DFT results

Sn2SiGe3 (P3m1) by PET-OMat-S (machine-learned potential) => lowest optical phonon at the zone centre (negative if imaginary) 39.07 cm⁻¹
Al4N3P (Cm), +2.25% shear strain between [010] and [100] by r2SCAN => lowest optical phonon at the zone centre (negative if imaginary) 159.8 cm⁻¹
SrCaPt2Ge6 (strontium calcium platinum germanide) (Amm2), on the lattice of BaSrPt2Ge6 by PBEsol => lowest optical phonon at the zone centre (negative if imaginary) 72.56 cm⁻¹
AgAl4Si (silver aluminum silicide) (P4/mmm) by PET-OMat-S (machine-learned potential) => lowest optical phonon at the zone centre (negative if imaginary) 99.11 cm⁻¹
AgZn2AlTe4 (silver zinc aluminum telluride) (I-42m) by PET-OMat-S (machine-learned potential) => lowest optical phonon at the zone centre (negative if imaginary) 38.49 cm⁻¹
In5N2AsSb2 (R3m) by PET-OMat-S (machine-learned potential) => lowest optical phonon at the zone centre (negative if imaginary) 18.96 cm⁻¹
ZrTe (P-6m2), -1.5% uniaxial strain along [11-20] by PBEsol => lowest optical phonon at the zone centre (negative if imaginary) 207.8 cm⁻¹
beta-indium monoselenide, +1% uniaxial strain along [11-20], other dimensions held by PET-OMAD-S+D3(BJ) (machine-learned potential) => lowest optical phonon at the zone centre (negative if imaginary) 20.23 cm⁻¹